First-principles data

r2SCAN meta-GGA gives an O atom (bonded to 1 In and 2 Ga; 3.58 Å from the defect) at an O vacancy (charge +2; the missing O was bonded to 1 In, 1 Ga and 2 Zn; nearest metals Ga at 2.0 Å, Zn at 2.1 Å, Zn at 2.2 Å, In at 2.4 Å and Ga at 3.5 Å) in amorphous InGaZnO4 (remark: not checked against measurements; a learned potential made the glass; without the cell's charged background, about 0.2 eV higher per unit of positive charge; with the core hole its sign may differ) an initial-state O 1s core-level shift (CLS) from the mean O binding energy in the defect-free film of 0.29 eV and an initial-state oxygen 1s core-electron binding energy minus that of the same atom without the defect of 0.04 eV.
scalar-relativistic r2SCAN gives a free pair of neutral chromium and arsenic atoms (lowest electronic state found, unrestricted calculation) (remark: spin-contaminated, so the true ground state's may differ) a net unpaired electron count at an internuclear distance of 1.1 Å of 1, a net unpaired electron count at an internuclear distance of 1.8 Å of 3, a net unpaired electron count at an internuclear distance of 2 Å of 3 and a net unpaired electron count at an internuclear distance of 2.2 Å of 3.
transition-state theory with Eckart tunneling on r2SCAN-D4//ωB97X-D3(BJ) predicts that the gas-phase silylation SnCl4 + SiHCl3 → Sn(SiCl3)Cl3 + HCl (remark: not checked against measurements) has a log10 rate constant (cm3 molecule-1 s-1, 100 °C, high-P limit) of -41.0, a log10 rate constant (cm3 molecule-1 s-1, 200 °C, high-P limit) of -35.5, a log10 rate constant (cm3 molecule-1 s-1, 300 °C, high-P limit) of -31.8 and a log10 rate constant (cm3 molecule-1 s-1, 400 °C, high-P limit) of -29.2.
PBEsol on HSE06 geometries predicts that the (Vac_Al + H_i) complex in AlN (charge q = 0, electron spin 1, symmetry ≈ Cs) has a net spin magnetization summed over all Al sites of 0.04 electrons, a net spin magnetization summed over all H sites of 0.01 electrons and a net spin magnetization summed over all N sites of 1.94 electrons.
ωB97X-D3(BJ) gives gaseous BF2Br⁺ (doublet, cation of: bromodifluoroborane) a harm. freq. (mode 1/6, ascending) of 209 cm^-1, a harm. freq. (mode 2/6, ascending) of 282 cm^-1, a harm. freq. (mode 3/6, ascending) of 518 cm^-1, a harm. freq. (mode 4/6, ascending) of 552 cm^-1, a harm. freq. (mode 5/6, ascending) of 1144 cm^-1 and a harm. freq. (mode 6/6, ascending) of 1681 cm^-1.
ωB97M-V/SMD//B3LYP-D4 with no outer waters predicts that the Si(C2H3O2)2(OH)4²⁻ ion in water solution (octahedral, singlet, ligand bound by 2 carboxyl O; ligand, in any protonation state: acetate) has an IAO charge on Si of 1.80 e, a mean intrinsic atomic orbital charge per acetate ligand of -0.68 e, a mean partial charge per coordinated hydroxide in the intrinsic atomic orbital basis of -0.61 e and an IAO charge on the most positive H of 0.376 e.
r2SCAN meta-GGA predicts that an O atom (bonded to 4 Zn; 2.91 Å from the defect) at interstitial H (charge -1; as a hydroxyl; nearest metals Ga at 2.3 Å, Zn at 2.5 Å, Zn at 2.5 Å, Zn at 2.5 Å and Ga at 2.6 Å) in amorphous indium gallium zinc oxide with an atomic ratio of In:Ga:Zn = 4:2:3 (remark: such values missed their lab check; a learned potential made the glass; it may ionize in a larger cell; metals trap two of the electrons, and in HSE06 such forms are almost never as stable as charge +1) has a ¹⁷O NMR quadrupolar coupling parameter C_Q of -2.39 MHz and an asymmetry η_Q of the quadrupole coupling tensor of 0.65.
PBEsol ΔSCF on r2SCAN+rVV10 geometries predicts that a surface Ti atom (bonded to 5 N, and to S of the adsorbate; 0.1 Å below the adsorbate-free surface's top heavy atom) beside intact adsorbed MeSH on bare TiN(100) (coverage 0.86 per nm²) (remark: its lab check passed, but had no case like this) has a Ti 2p3/2 BE shift from the substrate signal of 0.05 eV.
transition-state theory on HSE06-D3(BJ)//r2SCAN+rVV10 predicts that the reaction O-[C4H12NSi]* + Hf(NEtMe)4 → O-Hf(NEtMe)3* + [C4H12NSi]NEtMe (Hf(NEtMe)4 = tetrakis(ethylmethylamido)hafnium) at a full inhibitor layer of bis(dimethylamino)dimethylsilane (bound by SiMe2(NMe2)2 + H* → SiC4H12N* + C2H7N; 2.1 per nm²), less one molecule per cell, on amorphous SiO2 with 4.1 OH per nm² (1.45 nm² cell, gas at 10 Pa) (remark: not checked against measurements; one patch of a glass that a learned potential made; the reference layer relaxed to a lower form; the slab has a lower form; with estimated vibrations) has a log10[k(250 °C)/s⁻¹] for the adsorbed precursor state reacting of -8.0.
r2SCAN meta-GGA gives the Zn_Zr defect in TiZrPb2O6 (R3m) a number of unpaired electrons in the -1 charge state of 1 and a number of unpaired electrons in the -2 charge state of 0.0.
DLPNO-CCSD(T)/CBS//B3LYP-D4 plus ωB97M-V/SMD solvation gives the aqueous-phase scission of the Si-C linkage by HF in the Si(CH3)2(OH)-CH3 cluster representing a low-κ SiCOH dielectric (3 more waters included explicitly, 1 mol dm⁻³ etchant, proceeds dissociatively) (remark: this method missed its lab check) an effective activation Gibbs energy at 25 °C (maximum rise above the lowest preceding minimum, reactants included) of 169.1 kJ mol⁻¹ and a log10 of the reaction rate per bond in 1/s from the Eyring equation at 25 °C with 1 M etchant of -16.8.
HSE06-D3(BJ)//r2SCAN+rVV10 gives the reaction SiH3Cl(g) → SiH2Cl* + H* (dissociative adsorption) at two bonded surface atoms (bare Ge and bare Ge) on otherwise H-covered Ge(110) (1.36 nm² cell) (remark: r2SCAN+rVV10 missed its lab check on barriers) a surface reaction barrier from the adsorbed reactant, E_act of 0.64 eV, an apparent barrier referenced to separated reactants of 0.14 eV, a reverse reaction barrier of 1.98 eV and an overall activation energy, largest rise from any state to a later one of 0.64 eV.